DFT results

- amorphous InGaZnO$_{4}$, O atom (bonded to 3 In and 1 Ga; 3.81 Å from the defect) at interstitial H (charge -1; as H on metal; nearest metals Zn at 1.7 Å, In at 1.9 Å, Zn at 2.4 Å, In at 3.1 Å and Ga at 3.5 Å): r2SCAN (remark: such values missed their lab check; a learned potential made the glass; usually not the lowest form at this charge) quadrupole coupling C_Q of ¹⁷O 2.29 MHz, field-gradient asymmetry η 0.48